Simulation summary

Q: What does SCAN+rVV10 give for the (10-10) face of hexagonal CsH (space group P63/mmc) (18.6 Å film) (remark: doubtful: it includes the strain energy of another functional's geometry)?
A: The γ_surf is 0.24 J/m^2.

Q: What does HISS give for monoclinic Cu2ZrS3 (space group C2/m)?
A: The theoretical direct band gap is 1.976 eV and the harmonic average of the effective mass of holes over crystal directions is 0.780 mₑ.

Q: What does PBEsol give for the (110) surface of Ca3IrSn3 (space group C2/m) (8.4 Å film)?
A: The γ_surf is 0.92 J/m^2.

Q: What does HSE06 give for the point defect W_V in rhombohedral BaVS2O8 (space group R-3) (1 in 4) (remark: doubtful)?
A: The theoretical largest spacing between adjacent energy levels near the Fermi level is 1.758 eV.

Task: estimate the PET-OMat-S (machine-learned potential) result for rhombohedral Ti7VC4 (space group R3m).
Answer: K0 140 GPa

Task: estimate the r2SCAN result for the (10-10) surface of D019 Ti3Sn (space group P63/mmc) (5.1 Å film).
Answer: vacuum work function 4.46 eV

Task: estimate the rev-vdW-DF2 result for the point defect Se_Te (site 1 of 6) in monoclinic In3SbTe6 (space group P21/m) (1 in 24) (remark: doubtful: it includes the strain energy of another functional's geometry).
Answer: ΔE_sub -0.33 eV

Task: estimate the r²SCAN+SOC result for the point defect Cd_Ga in rhombohedral Sc4Ru2GaSn (space group R-3m) (1 in 4).
Answer: ΔE_sub 0.87 eV

Task: estimate the PBEsol result for IrIn2O6 (space group P42/mnm).
Answer: net magnetization 0.02 μB per atom

Q: What does TM give for tetragonal La4Sn3PbO4 (space group I4mm)?
A: The ΔH_mix relative to LaSnO (P4/nmm) and LaPbO (P4/nmm) is 2.090 meV atom⁻¹.

Task: estimate the r²SCAN+rVV10 result for the point defect V_In^0 in trigonal Mg3Pd4In2 (space group P-3m1) (36-atom cell, from the pure elements).
Answer: defect formation energy 2.41 eV

Task: estimate the PBEsol result for the (110) face of tetragonal Sc4ZrZn (space group P4/mmm) (9.1 Å film).
Answer: vacuum work function 3.23 eV